DFT results

| Formula | System | Functional | Remark | Activation energy from the adsorbed reactant [eV] |
|---|---|---|---|---|
| decomposition of adsorbed RhO(Me-amd) to adsorbed Rh(Me-amd) and adsorbed O on rhodium (111) | Me-amd: N,N'-dimethylacetamidinate | RPBE//rev-vdW-DF2 | - | 0.16 |
| the reaction MoNF4* → MoF4* + N* on Mo/N-terminated β-Mo2N(001) | - | optB88-vdW//rev-vdW-DF2 | the same calculation in rev-vdW-DF2 missed its lab check | 1.52 |
| cleavage of boron from surface-bound BBB, with B2 and B both staying adsorbed, on C54-TiSi2(111) terminated by silicon | - | optB88-vdW//rev-vdW-DF2 | the same calculation in rev-vdW-DF2 missed its lab check; the surface itself rearranges; only an estimate, as no saddle converged | 0.59 |
| *Co(CO) → *Co + *CO on CoSi2(110), Co/Si-terminated | - | RPBE//rev-vdW-DF2 | - | 0.62 |
| reaction cyclo[C(CH2CH3)(SiH)CHCHCHCH]* → cyclo[C(CH2CH3)(Si)CHCHCHCH]* + H* on Ni/Si-terminated NiSi(010) (axes b < a < c) | - | r2SCAN+rVV10//rev-vdW-DF2 | the same calculation in rev-vdW-DF2 missed its lab check | 0.43 |
| the reaction CH3CH2CHC* → CH3CHCHC* + H* on Al/Sc-terminated Al3Sc(111) | - | optB88-vdW//rev-vdW-DF2 | the same calculation in rev-vdW-DF2 missed its lab check | 0.65 |
| surface reaction cyclo[C(CHC)CH(O)CHCHCHCH](ads) → cyclo[C(CHC)CH(O)CHCCHCH](ads) + H(ads) on Ru(10-11) | - | rev-vdW-DF2 | this method missed its lab check | 0.63 |
| SiF2N(CH3)2* dissociation to N(CH3)2* + SiF2* on Si-terminated MoSi2(112) (tetragonal phase) | - | r2SCAN+rVV10//rev-vdW-DF2 | the same calculation in rev-vdW-DF2 missed its lab check | 0.82 |